MgPbTe6Zn4 (No. 156), same cell size and shape as MgHgZn4Te6
functional: DD-r2SCANH
theoretical smallest valence-to-conduction band gap at the same k-point: 1.776 eV

TlKIn2O2 (Cm), at 4 GPa
functional: r2SCAN
longest Tl bond length in the first coordination shell: 3.663 Å
volume strain εV: -11.35 %

Co4MoTa5 (No. 123)
functional: PBEsol
minimum optical phonon frequency ω_min at the Γ point (imaginary modes negative): 36.32 cm-1

AgBiSiSe4 (C2), C2 order
functional: r2SCAN
electron effective mass m*: 1.16 m₀

Al2In2STe3 (No. 156)
functional: rev-vdW-DF2
cell volume per atom: 31.3 A^3/atom

CdCu2GeS3Se (No. 1)
functional: LDA
electron effective mass m*: 0.08 m₀

Hf3S5Se (No. 8), [010]–[100] shear strain: +0.75%
functional: r2SCAN+D3(BJ)
remark: doubtful
electron effective mass m*: 0.60 m₀

Rb2BaSn2Se4 (C2/m)
functional: r2SCAN
cell volume per atom: 34.8 A^3/atom